Computed values

Crystal  Symmetry  System  Method  Remark  Result
ordered Mg0.25Cd0.5Hg0.25Te  -  thin (11-20)-oriented layer, thickness ~9 Å, Se replacing the outermost Te atoms  PBEsol  -  average nearest-neighbour interatomic distance 2.642 Å; thickness between the outermost atoms 6.928 Å; separation between a replacement atom and the closest atom in the rest of the thin film 2.530 Å
Sn2Si2Ge3  #1  point defect V_Si^{0} (site 3 of 4), 42 atoms per supercell  PBEsol  -  avg. 1NN radial relaxation around the defect (+ outward, − inward) -0.487 Å; maximum atomic displacement in the host lattice 1.474 Å
Ba2SrSb2  #164  point defect Bi_Sb, sublattice concentration 1/12  BEEF-vdW  -  computed width of the largest electronic gap close to EF 0.417 eV; computed energy of the lowest unoccupied state relative to the highest occupied state 0.417 eV
Zr6AlN  #148  -  N12  -  density of electronic states g(E) within roughly 0.2 eV on either side of the Fermi level 0.984 states/eV per atom
ordered Ba0.75Ca0.25Te  #65  point defect Ca_i^{0}, 32-atom supercell, referenced to the pure elements  r²SCAN+D3(BJ)-ATM  doubtful: it includes the strain energy of another functional's geometry  formation energy E_f 1.9 eV
ZnCdMnNbO6  P1  -  HSE06  -  crystal density 6.187 g/cm^3; average nearest-neighbour interatomic distance 1.940 Å; length of lattice vector a 5.153 Å; b lattice parameter 5.345 Å; c 5.441 Å; Zn–neighbour distance averaged over the 3 closest atoms 2.062 Å
BaSrCuSi2O7  #4  -  r2SCAN  doubtful  electron effective mass m* 2.19 m0
ordered HgSe0.25S0.75  #6  -  HSE06+D3(BJ)  -  electron effective mass m* 0.49 m0
MgZrSb2  #164  (10-10) surface, 10.6 Å thin film  r2SCAN  -  density of electronic states g(E) within roughly 0.2 eV on either side of the Fermi level 0.300 states/eV per atom
La4Al3GaO12  P-1  -  PBEsol  -  Al–neighbour distance averaged over the 6 closest atoms 1.904 Å
CuAu-type NbIr  -  point defect Ti_Nb, sublattice concentration 1/16  HSE06  -  substitution energy E_sub -0.5 eV
RbK4F5  C2/m  (110) surface, 10.8 Å film  LDA  -  electron affinity 1.3 eV
CsCl-type RhIn  #221  -  r²SCAN+rVV10  -  density of electronic states g(E) within roughly 0.4 eV on either side of the Fermi level 0.477 states/eV per atom
Mg2Pd  #141  point defect V_Mg^{0} (14-fold site), 48-atom supercell, Mg-rich conditions  MS-PBEl  doubtful: it includes the strain energy of another functional's geometry  formation energy E_f 1.8 eV
MoPd2Si3  #26  -  PET-OMAD-S (machine-learned potential)  -  ΔHf -0.6 eV atom⁻¹
TaSn2  #140  (101) surface, 6.5 Å thin film  HSE06  doubtful: the cells may differ in a second way, such as a distortion that only some of them made, so their differences needn't come from the stated change  density of electronic states g(E) within roughly 0.2 eV on either side of the Fermi level 0.512 states/eV per atom
La3MnGaS7  #173  point defect O_i^{0}, 24 atoms per supercell  LDA  not the ground state  total spin moment per cell 10 Bohr magnetons; largest local magnetic moment (spin contribution) 4.529 Bohr magnetons
Ni2Zr2Ge3  #63  (010) surface, 8.5 Å thin film  PBEsol  -  E_surf 1.0 J m-2
B19 WIr  Pmma  (110) surface, 10.5 Å film  vdW-DF3-opt1  doubtful: it includes the strain energy of another functional's geometry  E_surf 3.6 J m-2
wurtzite indium(III) phosphide  #186  point defect Al_In, sublattice concentration 1/24  HSE06  doubtful: it includes the strain energy of another functional's geometry  substitution energy E_sub -0.7 eV
Cs2PdS2  #71  (010) surface, 7.4 Å thin film  PBEsol  -  electron affinity 2.2 eV
ordered NbAs0.5P0.5  #1  point defect V_Nb^{0} (site 1 of 4), 24-atom supercell, referenced to the pure elements  PET-OMat-S+D3(BJ) (machine-learned potential)  -  formation energy E_f 3.9 eV
MgAl2O4  Cmcm  Na substituting for Al, 8.33% Na  r2SCAN  -  length of lattice vector a 2.796 Å; b lattice parameter 9.270 Å; c 9.439 Å; average distance from the dopant site to its 6 nearest neighbors 2.152 Å; lattice volume change on a per-atom basis 2.555 %
CeCoSb2  P4/nmm  (100) surface, 8.6 Å film  LDA  doubtful: it includes the strain energy of another functional's geometry  E_surf 1.0 J m-2
Pt6CuSb  #123  -  PBEsol  -  density of electronic states g(E) within roughly 0.4 eV on either side of the Fermi level 0.729 states/eV per atom
Ti4C3As  #12  -  PBEsol  -  volume 11 Å³ per atom
Mg2HgZn2Te5  Imm2  (100) surface, 6.7 Å film  r²SCAN+rVV10  -  electron affinity 3.4 eV
Te4Bi3AsCl4  #8  -  HSE06+D3  -  crystal density 5.790 g/cm^3; average nearest-neighbour interatomic distance 2.836 Å; length of lattice vector a 26.81 Å; b lattice parameter 4.144 Å; c 7.247 Å; β angle of the conventional unit cell 105.3 °
Ir2Pt  #63  (001) surface, 9.6 Å thin film  LDA  -  density of electronic states g(E) within roughly 0.2 eV on either side of the Fermi level 1.380 states/eV per atom
Ni2Se3  #167  point defect Se_i^{0}, 30-atom supercell, Ni-rich conditions  optB86b-vdW  doubtful: it includes the strain energy of another functional's geometry  formation energy E_f 2.6 eV
ordered AlP0.25As0.5Sb0.25  #38  -  PBEsol  -  computed width of the largest electronic gap close to EF 0.632 eV; computed energy of the lowest unoccupied state relative to the highest occupied state 0.632 eV
BiMnSe3  P21/m  (010) surface, 12.7 Å film  PBEsol  -  density of electronic states g(E) within roughly 0.2 eV on either side of the Fermi level 0.442 states/eV per atom; spin polarization around the Fermi energy -9.24 %; largest local magnetic moment (spin contribution) 2.996 Bohr magnetons